Calculated properties

atomic O adsorbed on amorphous SiO2 with 2.1 OSiMe3 and 2.1 OH per nm², coverage 0.69 per nm²
functional: HSE06-D3//r2SCAN+rVV10
remark: not checked against measurements; distant slab atoms move, so it may depend on the cell's size; one small patch, and a learned potential made the glass; the surface is metastable, as it has a lower form; at best metastable, as a reacted form is lower in r2SCAN+rVV10; a bond of the surface opens
adsorption energy (negative if bound): -1.67 eV
adsorption energy (against half a free O2 molecule): 1.04 eV